Calculated properties

With DFT (PBEsol), we obtain for Fe6SiSnGe [P-6] a ΔE_mix vs. P-62m Fe6SiGe2 and P-62m Fe6SiSn2 of 8.243 meV atom⁻¹.